DFT results

| Formula | Symmetry | Case | Method | Remark | Result |
|---|---|---|---|---|---|
| orthorhombic Ca₅Ga₂As₆ | Pbam | under biaxial strain of +2.4% in the (100) plane, other dimensions fixed | GGA-PBEsol | - | strain energy 10.68 meV atom⁻¹; avg. in-plane stress (+ = tension) 2.980 GPa |
| hexagonal Sn₃As₄ | P6₃/m | - | r²SCAN | - | DOS within ~0.4 eV of EF 0.235 states/eV per atom |
| monoclinic ordered GeSe₀.₇₅Te₀.₂₅ | Pm | - | PBE0@PBE | - | calculated minimum direct energy gap 1.728 eV |
| hexagonal MoPt | P6̄m2 | - | PET-OMat-S (machine-learned potential) | without LO-TO splitting | highest Γ-point phonon frequency 211 cm^-1 |
| tetragonal MnGe₄Se₂Te₃ | I4mm | uniaxially strained by +1% along [001] | GGA-PBE | doubtful | DOS within ~0.2 eV of EF 0.080 states/eV per atom; spin polarization near EF 22.89 %; max. atomic spin moment ms 4.241 Bohr magnetons; strain energy 0.501 meV atom⁻¹ |
| CsSn2PCl6 | P4/mmm | - | PET-OMAD-S (machine-learned potential) | - | single-crystal elastic constant C44 4.32 GPa |
| trigonal ZrTaS₃Te | P3m1 | - | SCAN | doubtful: it includes the strain energy of another functional's geometry | formation energy per atom -1.1 eV/atom |
| monoclinic GeSi₃C₃Sn | Pm | uniaxially strained by +1.5% along [001] | LDA | - | volume 14 A^3/atom |